First-principles data

compound  case  method  remark  O 1s BE shift (initial state only) vs. mean O BE of the defect-free film [eV]  initial-state contribution to the O 1s binding energy shift, referenced to the same atom with no defect present [eV]
low-density amorphous structure of InGaZnO4 at 4.75 grams per cubic centimetre  O atom (bonded to 2 In and 1 Ga; 3.14 Å from the defect) at an O vacancy holding one H (charge +1; as H on metal; the missing O was bonded to 1 In, 1 Ga and 1 Zn; nearest metals Zn at 1.8 Å, Ga at 2.2 Å, In at 2.2 Å, Ga at 3.2 Å and Zn at 3.7 Å)  r2SCAN  not checked against measurements; a learned potential made the glass; without the cell's charged background, about 0.2 eV higher per unit of positive charge; with the core hole its sign may differ  0.07  0.18
a-In–Ga–Zn–O with cation ratio In:Ga:Zn = 3:1:2  O atom (bonded to 2 In and 1 Ga; 2.90 Å from the defect) at an O vacancy holding one H (charge +1; as H on metal; the missing O was bonded to 1 In, 1 Ga and 2 Zn; nearest metals Ga at 1.7 Å, In at 2.2 Å, Zn at 2.9 Å, Zn at 3.0 Å and Zn at 3.0 Å)  r2SCAN  not checked against measurements; a learned potential made the glass; includes a lasting rearrangement of the glass; without the cell's charged background, about 0.2 eV higher per unit of positive charge; with the core hole its sign may differ  0.34  0.14
a-In–Ga–Zn–O with cation ratio In:Ga:Zn = 2:1:2  O atom (bonded to 1 In and 3 Zn; 3.13 Å from the defect) at an O vacancy holding two H (charge +2; as one H on metal and a hydroxyl; the missing O was bonded to 1 In, 1 Ga and 2 Zn; nearest metals Zn at 1.8 Å, Zn at 2.0 Å, Ga at 2.2 Å, In at 2.9 Å and Zn at 3.3 Å)  r2SCAN  not checked against measurements; a learned potential made the glass; without the cell's charged background, about 0.2 eV higher per unit of positive charge; with the core hole its sign may differ  0.30  0.14